Computed values

Formula; Space group; System; Theory; Remark; Substitution energy [eV]
C; Ia-3; Ga substituting for C, 1 in 32; vdW-DF-C09; doubtful: it includes the strain energy of another functional's geometry; 6.33
MoVS3Se; P3m1; Sc substituting for V, 1 in 4; SevenNet-l3i5 (machine-learned potential); doubtful: it includes the strain energy of another functional's geometry; -0.45
BiLi; #123; silver-on-bismuth substitution (AgBi), 1 of 16 replaced; DFT-r2SCAN; doubtful; 0.38
Se; Pbam; S substituting for Se, 1 in 32; PET-MAD-S 1.6 (machine-learned potential); -; 0.39
Al2As5Ga3; #8; cadmium-on-gallium substitution (CdGa) (site 1 of 3), 1 of 9 replaced; SCAN; doubtful: it includes the strain energy of another functional's geometry; 1.12
α-GaN; -; aluminum-on-gallium substitution (AlGa), 1 of 18 replaced; DFT-PBEsol; -; -1.74
Re4As6S3; R3m; V substituting for Re (next to 3 As, 3 Re and 3 S), 1 in 8; MACE-MPA-0 (machine-learned potential); -; -0.29
Hf2Se6Ta; #164; antimony-on-selenium substitution (SbSe) (site 2 of 3), 1 of 24 replaced; DFT-PBE; doubtful: it includes the strain energy of another functional's geometry; 1.65
BaAl4; I4/mmm; Si substituting for Al (5-fold site), under +1.5% of biaxial strain in the (001) plane, 1 in 20; rev-vdW-DF2; doubtful: it includes the strain energy of another functional's geometry; 0.14
HfNbS4; P-3m1; V substituting for Nb, 1 in 4; SevenNet-0 (machine-learned potential); doubtful: it includes the strain energy of another functional's geometry; 0.54
Ba2HfO6Zr; #123; niobium-on-hafnium substitution (NbHf), 1 of 4 replaced; DFT-r2SCAN; doubtful; 3.23
Pt4STe7; #143; bismuth-on-tellurium substitution (BiTe) (site 2 of 3), 1 of 21 replaced; r2SCAN+D3(BJ); -; -0.10
TiTaC2; R-3m; V substituting for Ta, 1 in 7; rev-vdW-DF2; doubtful: it includes the strain energy of another functional's geometry; 0.66
pyrite-type PtSb2; #205; indium-on-antimony substitution (InSb), 1 of 16 replaced; DFT-PBEsol; -; 0.65
NiSi2; Fm-3m; Co substituting for Ni, 1 in 16; DFT-PBEsol; doubtful; -0.68
CdS3SeZn3; #156; magnesium-on-zinc substitution (MgZn) (next to 4 S), biaxially strained by +3% in the ordered crystal's own (0001) plane, 1 out of 12; DFT-PBEsol; -; -1.37